At the r²SCAN with HSE06 band edges level, a lithium dopant on a magnesium site in BeMgO2 [Pna21, No. 33] (Δμ at the growth limit of lowest defect ΔH_f) (remark: further charges may be stable) shows a defect formation energy with E_F halfway between the VBM and CBM of -0.74 eV.